Simulation summary

Crystal & Case & Method & Remark & Initial-state part of BE(Hf 4f7/2) − BE(substrate Hf 4f7/2) [eV] \\
\hline
aminated monoclinic HfO2(001), with 3.8 bridging NH2 and 3.8 bridging OH per nm² & surface Hf atom (bonded to 5 O, and to O of the adsorbate; 1.4 Å below the adsorbate-free surface's top heavy atom) beside reacted CoCp(CO)2 (turned into C7H7CoNO2 (with NH2 from the slab, on Hf)), coverage 0.95 per nm² & r2SCAN ΔSCF on r2SCAN+rVV10 geometries & its lab check passed, but had no case like this; the surface is metastable, as it has a lower form; other products may be lower; less sure for a transition metal in a compound & -0.15 \\